DFT results

## CaSrSTe (R3m)
DFT (r2SCAN) results
electron band mass: 0.40 m0

## Sc3In2GaN6 (P3m1)
DFT (r2SCAN) results
electron band mass: 0.22 m0

## Ag2UO4 (I4/mmm)
r2SCAN-L results
electron band mass: 0.50 m0

## B4N3P (Cm)
AM05 results
electron band mass: 0.35 m0